Computed values

When an adatom of H on free-standing monolayer MoS2 (2H) under 2% biaxial compression is calculated with rev-vdW-DF2 (remark: not checked against measurements), the binding energy of the free neutral atom to the sheet (positive if bound) is 0.76 eV.
We ran transition-state theory on optB88-vdW//r2SCAN+rVV10 on the reaction O-H* + LaCp3 → O-La(C5H5)2* + CpH (LaCp3 = tris(cyclopentadienyl)lanthanum) on amorphous SiO2 with 4.1 OH per nm² (1.45 nm² cell, gas at 10 Pa) (remark: r2SCAN+rVV10 missed its lab check on sticking probabilities; one patch of a glass that a learned potential made; the slab has a lower form) and found that its log10 of the net rate per site in s⁻¹, ignoring competing reactions (150 °C) is 4.1, its log10 of the net rate per site in s⁻¹, ignoring competing reactions (250 °C) is 4.1, its log10 of the net rate per site in s⁻¹, ignoring competing reactions (350 °C) is 4.1 and its log10 of the net rate per site in s⁻¹, ignoring competing reactions (450 °C) is 4.0.
When the Mg–Ca pair (neutral atoms, isolated) (lowest electronic state found, relative to the separated-atom limit) is calculated with scalar-relativistic MP2 (remark: not checked against measurements), the interaction energy (2.2 Å apart) is 3.364 eV, the interaction energy (3.25 Å apart) is 0.144 eV and the interaction energy (3.5 Å apart) is 0.016 eV.
When the polar Pca2₁ phase of ZrO<sub>2</sub> with 6.25 cat.% In and 6.25 cat.% Ta (σ = 0, Zr<sub>28</sub>In<sub>2</sub>Ta<sub>2</sub>O<sub>64</sub> SQS (one configuration), homogeneous P reversal through Pbcm, O anions traversing the metal planes) is calculated with r2SCAN+rVV10, the volume per cation site (at the transition state) is 33.00 Å³ and the calculated band gap (at the transition state) is 4.2 eV.
When splitting of IrO(CH<sub>2</sub>CHCHCH<sub>2</sub>)* into co-products IrO* and CH<sub>2</sub>CHCHCH<sub>2</sub>* on the (111) face of iridium is calculated with harmonic transition-state theory on r2SCAN+rVV10//rev-vdW-DF2 (remark: the same calculation in rev-vdW-DF2 missed its lab check on barriers), the log10 of the forward rate constant in s⁻¹ (200 °C) is 7.7, the log10 of the forward rate constant in s⁻¹ (300 °C) is 8.6, the log10 of the forward rate constant in s⁻¹ (400 °C) is 9.2 and the log10 of the backward rate constant in s⁻¹ (300 °C, per site at unit coverages) is 3.9.
When the gas-phase reaction Pt(CO)3(PH3) → Pt(CO)2(PH3) + CO is calculated with a collision-limit estimate on PBE0-D3(BJ) (remark: not checked against measurements; at the collision or kT/h limit), the log10 of an upper bound on the high-pressure rate constant in s⁻¹ (400 °C) is 13.1.
When the Cs–Ta pair (neutral atoms, isolated) (collision: head-on, energy: CM frame, electronic state: lowest found) is calculated with scalar-relativistic Hartree-Fock (remark: not checked against measurements), the distance of closest approach (at 300 eV) is 1.021 Å, the distance of closest approach (at 1000 eV) is 0.756 Å and the distance of closest approach (at 3000 eV) is 0.556 Å.
When a sulfur-on-silicon substitution in zinc-blende SiGe (chemically ordered alloy, total spin moment of 1 μ_B in the +1 charge state and 0 μ_B in the 0 charge state) is calculated with r²SCAN (remark: this method missed its lab check), the transition level above valence band (+1/0) is 0.50 eV and the transition level below conduction band (+1/0) is 0.27 eV.
When the band of the skeletal bend at W bonded to five F and two O (mixed with the skeletal bend at Hf bonded to F and six O; the 3rd highest in wavenumber of 3 such; one mode per cell) at the reacting site after the step O-H* + WF6 → O-WF5* + HF on OH-covered monoclinic HfO<sub>2</sub>(-111) (2.3 terminal OH nm⁻², 2.3 bridging OH nm⁻²) (computational cell 1.3 nm² in area) is calculated with r2SCAN+rVV10 (remark: not checked against measurements; the product may have lower forms; less sure, as it couples to atoms that were held), the infrared intensity (per cell, field normal to the surface) is 15 km/mol.
When a free-standing 1.04 nm thick (100) film of RhAl in Pm-3m (7 atomic layers, both faces Al-terminated, 300 K, current along [011]) is calculated with r²SCAN (remark: not checked against measurements; the relaxation wasn't fully converged; magnetic here, unlike the bulk, perhaps spuriously; functionals differ widely on its moments), the ballistic conductance per width is 9.26 G₀/nm, the ballistic conductance per cross-sectional area is 0.688 ×10¹⁵ S/m², the ratio to the bulk's ballistic conductance per area is 1.67, the ratio to the bulk's conductivity (at the same constant relaxation time) is 1.20 and the share of the ballistic conductance in the majority spin channel is 77 %.
We ran rev-vdW-DF2 with HSE06 band edges on a chromium-on-germanium substitution in GeSi<sub>3</sub> in No. 115 (atomically ordered alloy, each species in equilibrium with its pure elemental phase) (remark: not checked against measurements) and found that its formation energy with Fermi level in mid gap is 2.33 eV and its most stable charge with Fermi level in mid gap is 0.00 e.
We ran scalar-relativistic r2SCAN on the Cu–Re pair (neutral atoms, isolated) (most stable electronic state found within the spin-unrestricted approach) and found that its expectation value of S² (0.8 Å apart) is 2.04, its expectation value of S² (0.9 Å apart) is 2.06, its expectation value of S² (1 Å apart) is 2.09, its expectation value of S² (1.1 Å apart) is 2.10, its expectation value of S² (1.2 Å apart) is 6.01 and its expectation value of S² (1.3 Å apart) is 6.01.
When an O atom (bonded to 2 In, 1 Ga and 1 Zn; 3.32 Å from the defect) at an O vacancy holding one H (charge +1; as H on metal; the missing O was bonded to 1 In and 2 Ga; nearest metals Ga at 1.8 Å, In at 2.0 Å, Ga at 2.7 Å, Zn at 3.2 Å and In at 3.3 Å) in amorphous multicomponent oxide with In, Ga and Zn cations in a mole ratio of 2:1:1 is calculated with LAK on r2SCAN geometries (remark: such values missed their lab check; a learned potential made the glass), the quadrupole coupling C_Q of ¹⁷O is -2.48 MHz.
We ran harmonic transition-state theory on r2SCAN+rVV10//rev-vdW-DF2 on the reaction (Cp)* + O* → cyclo[CCHCHCHCH]* + OH* on Rh(211) (remark: the same calculation in rev-vdW-DF2 missed its lab check on barriers; the slab's lower magnetic state isn't used) and found that its log10 of the forward rate constant in s⁻¹ (200 °C, per site at unit coverages) is 1.5, its log10 of the forward rate constant in s⁻¹ (300 °C, per site at unit coverages) is 3.5, its log10 of the forward rate constant in s⁻¹ (400 °C, per site at unit coverages) is 4.9 and its log10 of the backward rate constant in s⁻¹ (300 °C, per site at unit coverages) is 1.0.
When a hafnium-on-zinc substitution in ZnInGaO<sub>4</sub> in No. 160 (ordered host, 1×10²⁰ defects per cm³ in charge state +2, excluding free-carrier scattering) is calculated with r2SCAN + T-matrix and Boltzmann transport (remark: this method missed its lab check on dopants that give free carriers; the defect's scattering is probably a little low; the real, disordered material conducts heat much less well), the mean phonon-defect scattering rate from the force-constant change alone (0.5 THz) is 0.010 ns⁻¹, the mean phonon-defect scattering rate from the force-constant change alone (1 THz) is 0.15 ns⁻¹, the mean phonon-defect scattering rate from the force-constant change alone (1.5 THz) is 0.92 ns⁻¹, the mean phonon-defect scattering rate from the force-constant change alone (2 THz) is 5.9 ns⁻¹, the mean phonon-defect scattering rate from the force-constant change alone (3 THz) is 36 ns⁻¹ and the mean phonon-defect scattering rate from the force-constant change alone (4 THz) is 31 ns⁻¹.
When the reaction Ga(NMe2)3* → Ga vacancy + Ga(NMe2)3(g) at a top Ga atom (originally bonded to 5 F) on fivefold-coordinated site on GaF<sub>3</sub>(01-12) (periodic surface cell, 2.01 nm² in area) is calculated with RPBE//r2SCAN+rVV10 (remark: not checked against measurements; a state may be metastable), the desorption energy of the etch product is 1.44 eV.
We ran optB88-vdW//rev-vdW-DF2 on CH<sub>2</sub>NH<sub>2</sub>* → CH<sub>2</sub>NH* + H* on the Al-terminated RuAl(100) surface (remark: the same calculation in rev-vdW-DF2 missed its lab check) and found that its activation barrier from the adsorbed reactant is 1.07 eV.
We ran r²SCAN on ordered Sn-for-Al substitution (1 per 8 Al sites) in AlN in No. 186 (hexagonal wurtzite, P3m1-symmetric Al<sub>7</sub>SnN<sub>8</sub> cell with no net charge, shear deformation in the (10-10)[-12-10] system, otherwise stress-free) (remark: not checked against measurements; run without spin, though a magnetic state lies lower at the highest stress; earlier instabilities weren't tested) and found that its ideal shear strength (first peak of the true stress) is 17.9 GPa, its engineering shear strain at the peak stress is 24.5 % and its change in the ideal shear strength from the pure host's is -10.2 %.
We ran r2SCAN on HSE06 geometries on the aluminum–vacancy pair in Si (charge -2, spin 1/2, about C2h symmetry, nucleus: Si with 4 Si at 2.35 to 2.36 Å, 3.97 Å from the atom with the most spin, mean of 4 alike) (remark: the isotropic part lacks core polarization) and found that its isotropic ²⁹Si hyperfine coupling a is -9.10 MHz and its axial ²⁹Si hyperfine coupling b (A∥ = a + 2b) is -2.17 MHz.
When CHCHC* → CHCC* + H* on the Al-terminated Al<sub>3</sub>Ta(110) surface is calculated with rev-vdW-DF2 (remark: this method missed its lab check), the activation barrier from the adsorbed reactant is 1.61 eV.
When an Ga3≡N• dangling bond near the Si3N4/polar Al0.25Ga0.75N interfaces (0.9 Å into the Al0.25Ga0.75N from interface 2, the N face, (000-1), of Al0.25Ga0.75N against Si3N4, total charge 0, reaction: N• + H2 → N-H + H) is calculated with RPBE + transition-state theory with a kT/h prefactor (remark: one path at one site in one model; the released atom ends up bonded, not free; no saddle lies above both ends; not checked against measurements), the log10 of the zero-point-corrected reverse rate per second (at 125 °C) is 1.7 and the log10 of the zero-point-corrected reverse rate per second (at 400 °C) is 6.5.
When a regular Ge-Ge bond near the interface of GeO2 on Ge(001) (1.1 Å into the Ge from interface 1, total charge +1, reaction: Ge-H-Ge → Ge-Ge + H on a nearby anion) is calculated with r²SCAN (remark: one path at one site in one model; the products have a lower arrangement; not checked against measurements), the reaction energy (final less initial state) is -0.30 eV.
When a surface Zn atom (bonded to 3 O, and to Cl of the adsorbate; 1.3 Å below the adsorbate-free surface's top heavy atom) beside reacted AlMe2Cl (split into C2H6Al (on O) and Cl (on Zn)) on hydroxylated wurtzite ZnO(0001) with a bridging OH density of 5.6 × 10¹⁴ cm⁻² (0.92 nm⁻² coverage) is calculated with r2SCAN ΔSCF on r2SCAN+rVV10 geometries (remark: its lab check passed, but had no case like this; the slab has an unscreened polarization field; other products may be lower), the final-state (screening) part of the Zn 2p3/2 shift (relative to the substrate's own line) is 0.11 eV.
We ran PBEsol on N interstitial in a TiN(001)/monoclinic HfO<sub>2</sub>(010)/TiN(001) stack containing 3.7 additional O per nm² (at interface 1, 1.7 Å away from the last atomic plane of the electrode, 9.4×10¹³ cm⁻²) (remark: one site in one model; only its sign was checked against measurements) and found that its shift of the electron barrier (positive if the effective work function rises) is 0.03 eV.